First-principles data

* calcium orthostannate (Imma), In_Sn defect, 1 out of 4: r²SCAN (remark: doubtful: the moment doesn't fit the electron count, so bands are partly filled on this k-mesh) total spin magnetic moment of the cell 0.889 Bohr magnetons, maximum spin magnetic moment on a single atom 0.154 Bohr magnetons
* MgP2 (Cmce), Pb_P defect (3-fold site), 1 out of 48: r²SCAN+rVV10 total spin magnetic moment of the cell 1 Bohr magnetons, maximum spin magnetic moment on a single atom 0.151 Bohr magnetons
* FeCd4OSe4 (I-4), H_i^0 defect, 30-atom supercell: HSE total spin magnetic moment of the cell 11.25 Bohr magnetons, maximum spin magnetic moment on a single atom 3.509 Bohr magnetons
* NaRb5O2Te (P4/mmm), V_Na^0 defect, 36-atom supercell: r²SCAN+D3(BJ)-ATM total spin magnetic moment of the cell 1 Bohr magnetons, maximum spin magnetic moment on a single atom 0.368 Bohr magnetons